Q: What does r²SCAN give for a neutral Ni monovacancy in Ni₅Al₃ (#65) (4h site at (0.28, 0, 0.5), Ni-rich conditions)?
A: The unrelaxed E_form is 1.73 eV and the change in total magnetization is 0.0 Bohr magnetons.

Q: What does r²SCAN give for a neutral P monovacancy in EuRh₂P₂ (#139) (phosphorus chemical potential at its upper limit)?
A: The formation energy is 2.08 eV.